Simulation summary

Tb2Br3 (C2/m); r2SCAN+rVV10; Wulff-shape surface energy Σγ_hkl A_hkl/ΣA_hkl: 0.26 J m-2; largest {hkl} Wulff area fraction: 45 %; equilibrium crystal shape (ECS) flatness: 1.62; elongation of the equilibrium morphology: 2.85; Wulff shape sphericity Ψ: 0.73; energy of formation of a 5 nm nanocrystal: -1.692 eV/atom
TiO2 (Pbcn); HSE; calculated band gap: 3.9 eV [measured: TiO2 (anatase, I41/amd): band gap = 3.23 eV]
TlZr2ScB5 (P-3m1); r²SCAN; enthalpy of formation: -0.9 eV/atom
Y3Si (P42/n); r²SCAN; maximum on-site magnetic moment: 0.21 Bohr magnetons; saturation magnetic polarisation J_s: 0.00 T; abs(P(E_F)): 0.00 %; energy of the lowest non-ferromagnetic order relative to the ferromagnetic state: -14 meV per magnetic atom
Ni2MoWP4 (Pmmn); r²SCAN; cell volume per atom: 13 Å3/atom
chalcopyrite CdSiAs2; HSE; enthalpy of formation: -0.2 eV/atom [measured: formation enthalpy = -74.5 kJ/mol]
In4KAs3Se2 (P-4m2); r2SCAN+rVV10; cell volume per atom: 29 Å3/atom
α-Pt2Si, (001) facet; r²SCAN; electron work function: 5.1 eV [measured: Pt2Si (I4/mmm): work function = 5.6 eV]
Ga2Y4SiSb (Cmcm); r²SCAN; bulk modulus B: 71 GPa
CuY8Sr3F32 (Pm); r2SCAN0; calculated band gap: 6.9 eV
B2 RhMg, (100) facet; r2SCAN+rVV10; specific surface energy: 2.1 J m-2
Cu3La3As4 (I-43d); HSE; calculated band gap: 0.9 eV
CuHf2N3 (R-3m); HSE; net magnetic moment μ: 0.0 Bohr magnetons per atom
NiY (Cmcm); r²SCAN; enthalpy of formation: -0.4 eV/atom
Nb18CsC9O6 (P-31m); r²SCAN; shear elastic modulus: 54 GPa; E: 140 GPa
LiMg8Zn8Si16P31 (P1); LAK; mass per unit volume: 2.74 g/cm^3; energy above the lowest-energy combination of other phases: 56 meV/atom
Hf3Lu8Se18 (C2/m); HSE; calculated E_g (with SOC): 1.59 eV
Ba2Al3O6 (I-43m); r²SCAN; enthalpy of formation: -3.2 eV/atom
Sc3NaO5 (C2/m), (51-2) facet; r2SCAN+rVV10; specific surface energy: 1.0 J m-2
inverse perovskite SnCa3O; HSE; calculated band gap: 0.4 eV
Mn9Si2B8 (Immm); r²SCAN; mass per unit volume: 6.35 g/cm^3; cohesive energy (E_coh): 5.00 eV/atom; density of states at the Fermi level: 0.373 per eV per atom
Sb2SiO5 (Cmc21); HSEsol; net magnetic moment μ: 0.0 Bohr magnetons per atom
BiBa2RbO (P4/mmm); r2SCAN+rVV10; enthalpy of formation: -1.7 eV/atom
Co4Ge (R-3m), (10-110) surface; RPBE (remark: on (1 0 −1 10), next to Co); activation barrier E_a for dissociating gaseous N2 on the surface, calculated with the RPBE functional: 1.61 eV; N2 dissociation TS energy (RPBE): 1.61 eV; RPBE energy of N2 fragments coadsorbed on neighboring sites: -0.73 eV